[transition-state theory on rev-vdW-DF2//r2SCAN+rVV10] clean adatom-covered Si(111)-(2×2) surface, reaction Si2H6(g) → Si2H5* + H* (dissociative adsorption; Si2H5 goes to the Si rest atom and H to the Si adatom) at an adatom and the nearest rest atom (bare Si and bare Si), surface cell area 1.54 nm² (remark: r2SCAN+rVV10 missed its lab check on barriers; a lower path may exist): log10 r (r in s⁻¹ per free site), from the gas phase at 1 Torr and 400 °C = 0.0, log10 r (r in s⁻¹ per free site), from the gas phase at 1 Torr and 600 °C = 0.5, log10 r (r in s⁻¹ per free site), from the gas phase at 1 Torr and 800 °C = 0.9, log10 r (r in s⁻¹ per free site), from the gas phase at 1 Torr and 1000 °C = 1.2, log10[k(400 °C)/s⁻¹], starting from the adsorbed state = 7.7, log10[k(600 °C)/s⁻¹], starting from the adsorbed state = 8.7